With MACE-MPA-0 (machine-learned potential), we obtain for BaSrCa2O2Te2 [P3m1] an elastic constant C44 of 22.43 GPa, a Poisson's ratio (Hill average) of 0.314, a longitudinal speed of sound in a polycrystal of 3.674 km/s, a transverse speed of sound in a polycrystal of 1.913 km/s and an elastic Debye temperature of 204.6 K.
Calculations on tetragonal In$_3$Ru [P4$_2$/mnm] (-2.4% isotropic strain within the (110) plane) with HSE06 yield a theoretical band gap of 0.4 eV.
With PET-OMat-S (machine-learned potential), we obtain for Ti5Cr [Cmmm] a shear modulus (Hill average) of 36.01 GPa, a Young's modulus (Hill average) of 97.35 GPa, a Poisson's ratio (Hill average) of 0.352, a longitudinal speed of sound in a polycrystal of 5.628 km/s, a transverse speed of sound in a polycrystal of 2.691 km/s and an elastic Debye temperature of 356.0 K.
With PBEsol, we obtain for monoclinic ordered Ga$_{0.5}$Al$_{0.5}$Sb [P2$_1$/m] a bulk modulus of 50 GPa.
With SCAN+rVV10, we obtain for rhombohedral HgCa$_2$O$_3$ [R-3m] an electron effective mass of 0.77 electron masses.
Calculations on Cs2KLuCl6 [Fm-3m] with RS-DDH yield a theoretical smallest direct gap of 8.362 eV.
With PBEsol, we obtain for Tl2PdHgBr6 [C2/m] a formation energy of -0.7 eV per atom.
With r²SCAN+D3(BJ), we obtain for W2Zr2S7Se [P3m1] a volume of 20 Å³ per atom.
Calculations on SrAgIn [Imm2] (-2.25% biaxial strain in the (001) plane) with HSE06 yield a theoretical band gap of 0.0 eV.
Calculations on tetragonal SnLaNaO$_4$ [P4/nmm] with SOGGA11 yield a hole mass (harmonic mean over directions) of 4.515 m_e.
With PBEsol, we obtain for YTiNO2 [I212121] an electron effective mass of 0.75 electron masses.
With HSE06, we obtain for Cu3Au-type NiPt$_3$ (shear strain of +2.25% between the [110] and [001] directions) a lowest optical phonon at the zone centre (negative if imaginary) of 111.4 cm⁻¹.